Calculated properties

DFT-PBEsol run on La2FeAlO6 in R-3, +1% biaxial strain in the (0001) plane finished: lattice parameter along the a axis = 5.417 angstrom, c-axis lattice parameter = 12.90 angstrom, calculated density = 6.939 g cm⁻³, average nearest-neighbor distance = 2.016 angstrom, d_min(La–first shell) = 2.469 angstrom, maximum first-shell La–neighbour separation r_max = 2.469 angstrom
DFT (LDA) run on NiTiGe2Si2 in C2, #5 finished: formation energy = -0.11 eV per atom
PBE0@PBE run on TaLaO4 in P-4m2, #115 finished: computed bandgap = 4.61 eV
rev-vdW-DF2 run on AlGaPSb in Pmm2, #25 finished: mean atomic volume = 25.1 Å3/atom